{"compound": "Ag adatom on a free-standing 1H-WSe2 monolayer containing a single top-layer Se vacancy", "system": "where it lands from above, in a periodic sheet of 80 atoms", "method": "HSE06+rVV10 on r2SCAN+rVV10 geometries", "highest occupied level relative to vacuum on the atom side [eV]": -4.69, "energy of the lowest unoccupied state referenced to the atom-side vacuum level [eV]": -3.83}
{"compound": "one Ni atom on free-standing pristine monolayer InSe", "system": "where it lands, in a periodic sheet of 64 atoms", "method": "r2SCAN+rVV10", "highest occupied level relative to vacuum on the atom side [eV]": -5.54, "energy of the lowest unoccupied state referenced to the atom-side vacuum level [eV]": -4.23}
{"compound": "single Ni atom on freestanding monolayer 1H-WS2 with one W and three adjacent S atoms removed from the upper face", "system": "where it lands from above, in a periodic sheet of 77 atoms", "method": "HSE06+rVV10 on r2SCAN+rVV10 geometries", "highest occupied level relative to vacuum on the atom side [eV]": -5.84, "energy of the lowest unoccupied state referenced to the atom-side vacuum level [eV]": -5.03}
{"compound": "Pt adatom on freestanding pristine 1H-MoS2 monolayer, biaxially stretched by 2%", "system": "where it lands, in a periodic sheet of 81 atoms", "method": "HSE06+rVV10 on r2SCAN+rVV10 geometries", "highest occupied level relative to vacuum on the atom side [eV]": -6.07, "energy of the lowest unoccupied state referenced to the atom-side vacuum level [eV]": -4.48}
{"compound": "one rhenium atom on a suspended hexagonal BN single layer with a four-atom nanopore centred on a missing N site, its three neighbours also missing", "system": "where it lands, in a periodic sheet of 68 atoms", "method": "HSE06+rVV10 on r2SCAN+rVV10 geometries", "highest occupied level relative to vacuum on the atom side [eV]": -6.32, "energy of the lowest unoccupied state referenced to the atom-side vacuum level [eV]": -5.45}
{"compound": "one Ta atom on suspended single-layer 1H-WSe2 with two adjacent Se2 double vacancies, each an empty column", "system": "where it lands, in a periodic sheet of 77 atoms", "method": "r2SCAN+rVV10", "highest occupied level relative to vacuum on the atom side [eV]": -4.75, "energy of the lowest unoccupied state referenced to the atom-side vacuum level [eV]": -4.27}
{"compound": "single Ni atom on freestanding monolayer 1H-WSe2 with one W and three adjacent Se atoms removed from the upper face", "system": "where it lands from above, in a periodic sheet of 77 atoms", "method": "HSE06+rVV10 on r2SCAN+rVV10 geometries", "highest occupied level relative to vacuum on the atom side [eV]": -5.28, "energy of the lowest unoccupied state referenced to the atom-side vacuum level [eV]": -4.27}
{"compound": "lone aluminum adatom on suspended monolayer 1H-MoSe2 with a molybdenum monovacancy", "system": "where it lands, in a periodic sheet of 80 atoms", "method": "r2SCAN+rVV10", "highest occupied level relative to vacuum on the atom side [eV]": -5.48, "energy of the lowest unoccupied state referenced to the atom-side vacuum level [eV]": -4.86}
{"compound": "Sb single atom + V_S(top) + V_S(bottom), same column, in free-standing 1H-MoS2 monolayer", "system": "where it lands, in a periodic sheet of 79 atoms", "method": "HSE06+rVV10 on r2SCAN+rVV10 geometries", "highest occupied level relative to vacuum on the atom side [eV]": -6.15, "energy of the lowest unoccupied state referenced to the atom-side vacuum level [eV]": -5.43}
{"compound": "lone Rh atom on a substrate-free pristine 1T-PtS2 single layer", "system": "where it lands, in a periodic sheet of 48 atoms", "method": "r2SCAN+rVV10", "highest occupied level relative to vacuum on the atom side [eV]": -5.12, "energy of the lowest unoccupied state referenced to the atom-side vacuum level [eV]": -4.87}
{"compound": "Zn adatom on a free-standing 1H-MoS2 monolayer containing a single top-layer S vacancy", "system": "where it lands from above, in a periodic sheet of 80 atoms", "method": "HSE06+rVV10 on r2SCAN+rVV10 geometries", "highest occupied level relative to vacuum on the atom side [eV]": -5.91, "energy of the lowest unoccupied state referenced to the atom-side vacuum level [eV]": -4.51}
{"compound": "one Rh atom on suspended single-layer 1H-WS2 with two adjacent S2 double vacancies, each an empty column", "system": "where it lands, in a periodic sheet of 77 atoms", "method": "HSE06+rVV10 on r2SCAN+rVV10 geometries", "highest occupied level relative to vacuum on the atom side [eV]": -5.85, "energy of the lowest unoccupied state referenced to the atom-side vacuum level [eV]": -4.61}
{"compound": "one Ti atom on suspended single-layer 1H-WSe2 with two adjacent Se2 double vacancies, each an empty column", "system": "where it lands, in a periodic sheet of 77 atoms", "method": "r2SCAN+rVV10", "highest occupied level relative to vacuum on the atom side [eV]": -4.78, "energy of the lowest unoccupied state referenced to the atom-side vacuum level [eV]": -4.27}
{"compound": "one Sb atom on free-standing pristine monolayer 1T-HfS2", "system": "where it lands, in a periodic sheet of 48 atoms", "method": "r2SCAN+rVV10", "highest occupied level relative to vacuum on the atom side [eV]": -5.65, "energy of the lowest unoccupied state referenced to the atom-side vacuum level [eV]": -4.80}
{"compound": "one Ru atom on free-standing monolayer 1H-MoS2 with two S vacancies, one in each face and as close as they can be, at 4% biaxial tension", "system": "where it lands, in a periodic sheet of 79 atoms", "method": "r2SCAN+rVV10", "highest occupied level relative to vacuum on the atom side [eV]": -5.76, "energy of the lowest unoccupied state referenced to the atom-side vacuum level [eV]": -5.25}
{"compound": "Mg adatom on a free-standing 1T-ZrS2 monolayer with a nearest-neighbour S divacancy across the layer, one vacancy in the top and one in the bottom face", "system": "where it lands, in a periodic sheet of 46 atoms", "method": "HSE06+rVV10 on r2SCAN+rVV10 geometries", "remark": "the spin state depends on the k-mesh", "highest occupied level relative to vacuum on the atom side [eV]": -4.87, "energy of the lowest unoccupied state referenced to the atom-side vacuum level [eV]": -4.55}
{"compound": "lone Pt atom on a substrate-free pristine 1T-PtSe2 single layer", "system": "where it lands, in a periodic sheet of 48 atoms", "method": "HSE06+rVV10 on r2SCAN+rVV10 geometries", "highest occupied level relative to vacuum on the atom side [eV]": -5.83, "energy of the lowest unoccupied state referenced to the atom-side vacuum level [eV]": -4.49}
{"compound": "one nickel atom on a suspended hexagonal BN single layer with a four-atom nanopore centred on a missing N site, its three neighbours also missing", "system": "where it lands, in a periodic sheet of 68 atoms", "method": "r2SCAN+rVV10", "highest occupied level relative to vacuum on the atom side [eV]": -5.95, "energy of the lowest unoccupied state referenced to the atom-side vacuum level [eV]": -5.26}
{"compound": "one Al atom on free-standing pristine monolayer 1H-WSe2, at 6% biaxial tension", "system": "where it lands, in a periodic sheet of 81 atoms", "method": "r2SCAN+rVV10", "remark": "the spin state depends on the k-mesh", "highest occupied level relative to vacuum on the atom side [eV]": -4.54, "energy of the lowest unoccupied state referenced to the atom-side vacuum level [eV]": -4.44}
{"compound": "single Pb atom on freestanding monolayer 1H-MoSe2 with one Mo and its six coordinating Se atoms removed", "system": "where it lands, in a periodic sheet of 74 atoms", "method": "r2SCAN+rVV10", "highest occupied level relative to vacuum on the atom side [eV]": -5.47, "energy of the lowest unoccupied state referenced to the atom-side vacuum level [eV]": -5.03}
{"compound": "lone Cd atom on a substrate-free pristine 1H-MoTe2 single layer", "system": "where it lands, in a periodic sheet of 63 atoms", "method": "HSE06+rVV10 on r2SCAN+rVV10 geometries", "highest occupied level relative to vacuum on the atom side [eV]": -5.32, "energy of the lowest unoccupied state referenced to the atom-side vacuum level [eV]": -3.78}
{"compound": "K single atom on freestanding 1H-MoS2 (monolayer) with a 21.8° tilt grain boundary of 5-7 dislocation cores and Mo-Mo bonds", "system": "where it lands, in a periodic sheet of 120 atoms", "method": "HSE06+rVV10 on r2SCAN+rVV10 geometries", "remark": "the cell has a second, opposite boundary", "highest occupied level relative to vacuum on the atom side [eV]": -5.29, "energy of the lowest unoccupied state referenced to the atom-side vacuum level [eV]": -4.61}
{"compound": "single Cs atom on freestanding 1T-PtS2 monolayer with one S vacancy in the top S layer", "system": "where it lands from above, in a periodic sheet of 47 atoms", "method": "HSE06+rVV10 on r2SCAN+rVV10 geometries", "highest occupied level relative to vacuum on the atom side [eV]": -4.82, "energy of the lowest unoccupied state referenced to the atom-side vacuum level [eV]": -3.79}
{"compound": "single Ga atom on freestanding 1T-HfSe2 monolayer with one Se vacancy in the top Se layer", "system": "where it lands from above, in a periodic sheet of 47 atoms", "method": "HSE06+rVV10 on r2SCAN+rVV10 geometries", "remark": "the spin state depends on the k-mesh", "highest occupied level relative to vacuum on the atom side [eV]": -4.97, "energy of the lowest unoccupied state referenced to the atom-side vacuum level [eV]": -4.69}